Computed values

At the DFT-r2SCAN level, the non-polar Pbcn phase of HfO2 with 3.12% of the cations replaced by Ca and 1.56% of the O sites vacant for charge compensation (coherent with the (001) plane of the polar phase at -2% biaxial strain, in its own most stable orientation, one SQS supercell (Hf31CaO63)) (remark: not checked against measurements) shows an energy relative to the polar Pca21 film of 10.8 meV per formula unit.
According to HSE06 on r2SCAN+rVV10 geometries, polar orthorhombic (Pca21) ZrO2 with Mg on 3.12% of the cation sites and compensating vacancies on 1.56% of the O sites (clamped to the polar phase's (001) plane at -2% biaxial strain, in its own lowest orientation, one quasi-random Zr31MgO63 cell) (remark: not checked against measurements) has an energy relative to the polar Pca21 film of -21.8 meV per formula unit.
At the DFT (LDA) level, Ba:ZrO2 in the antipolar Pbca phase, 3.12 cation% Ba, with compensating V_O on 1.56% of O sites (coherent with the (111) plane of the polar phase at -3% biaxial strain, in its own most stable orientation, one SQS supercell (Zr31BaO63)) (remark: not checked against measurements) shows an energy relative to the polar Pca21 film of -32.0 meV per formula unit.
At the DFT-r2SCAN level, Ce:Hf0.5Zr0.5O2 in the antipolar Pbca phase, 6.25 cation% Ce (coherent with the (111) plane of the polar phase at -2% biaxial strain, in its own most stable orientation, one SQS supercell (Hf15Zr15Ce2O64)) (remark: not checked against measurements) shows an energy relative to the polar Pca21 film of -10.5 meV per formula unit.